- InP (indium phosphide), neutral Va_P center, In-rich environment, 32 atoms per supercell: RPBE (remark: doubtful: it includes the strain energy of another functional's geometry) formation energy 1.67 eV